Simulation summary

BF3 adsorbed on Si(110), with one H on each top Si atom, coverage 0.80 per nm², intact by r2SCAN+rVV10 → shortest non-bonded adsorbate B to surface H distance 2.35 angstrom, largest change in B-F bond length on adsorption 0.004 angstrom
Si0.5Ge0.5(100) with OH on each dimer's Si and H on its Ge, on alternate sides of the row, with adsorbed B2H6, intact molecule, surface coverage 0.82 nm^-2 by r2SCAN+rVV10 (remark: one random arrangement of the alloy) → shortest non-bonded adsorbate B to surface H distance 2.48 angstrom, largest change in B-H bond length on adsorption 0.004 angstrom